Calculated properties

crystal  symmetry  case  method  remark  work function [eV]
Bi2PdY  No. 129  (100) slab, 9.2 Å film  BLYP  -  3.53
Nb3Ru  No. 63  (110) slab, 10.4 Å film  mBEEF  -  3.59
FeTa2V  No. 123  (110) slab, 4.3 Å film  DFT-PBEsol  -  4.44
BiCu  -  In-for-Bi substitution (11-fold site) in a sheet, 1 in 16  DFT-HSE06  doubtful  4.01
NbPd  No. 123  (110) slab, 11.8 Å film  DFT-r2SCAN  -  4.19
NbPtS8Sn2  No. 10  ultrathin sheet, 1 layer  r²SCAN+D3(BJ)+SOC  doubtful  5.69
Cu4Pt  No. 139  (110) slab, 7.7 Å film  DFT-PBEsol  -  5.01
Fe4Pd5  I4/mmm  (110) surface, 11.3 Å film  DFT-HSE06  doubtful: the cells may be in different spin or electronic states, so their differences needn't come from the stated change  4.28
AuCuGa2La  No. 129  (110) slab, 4.3 Å film  r²SCAN+rVV10  -  3.97
Co2Al5  R-3m  (11-20) surface, 6.9 Å film  DFT-r2SCAN  doubtful  4.24
Ag7Cu2  R-3  (10-11) surface, 8.3 Å film  DFT-r2SCAN  -  4.10
KPtRbTe2  No. 44  (100) slab, 10.0 Å film  TM  doubtful  3.40
AgAl3Y4  -  (110)-oriented film, about 10 Å thick, with In for the outermost Al  DFT-PBEsol  -  3.49
Sr3AgIn  Cmcm  (001) surface, 8.5 Å film  r²SCAN+D3(BJ)-ATM  -  2.93
InRh5Ta4  No. 123  (110) slab, 4.1 Å film  r²SCAN+rVV10+SOC  -  4.38
Ag2In2Sn  No. 127  (100) slab, 16.4 Å film  DFT-r2SCAN  -  4.15